DFT results

the gas-phase reaction Ru(tBu-amd)2(CO)2 → Ru(tBu-amd)(CO)2 + tBu-amd (tBu-amd: N,N'-di-tert-butylacetamidinato) was studied in PBE0-D3(BJ), where its shortest Ru-N distance to the leaving group in the reactant geometry equals 2.116 Å, its longest Ru-N(leaving ligand) distance in the reactant geometry equals 2.152 Å, its Σ(Wiberg-Mayer bond orders) to the leaving ligand equals 0.81, its Σq_Bader over the atoms of the leaving ligand, reactant state equals -0.43 e and its electronic dissociation energy with fragments kept at their geometries in the reactant equals 446 kJ/mol.